First-principles data

LAK on r²SCAN geometries gives an O atom (bonded to 1 In, 1 Ga and 1 Zn; 3.22 Å from the defect) at an O vacancy holding one H (charge -1; as H on metal; the missing O was bonded to 1 In and 2 Ga; nearest metals Ga at 1.6 Å, Ga at 1.8 Å, In at 2.3 Å, Zn at 3.2 Å and Zn at 3.2 Å) in a-InGaZnO4 (low density, 4.75 g/cc) (remark: such values missed their lab check; a learned potential made the glass; metals trap two of the electrons, and in HSE06 such forms are almost never as stable as charge +1) a C_Q (e²qQ/h) of ¹⁷O of 4.60 MHz.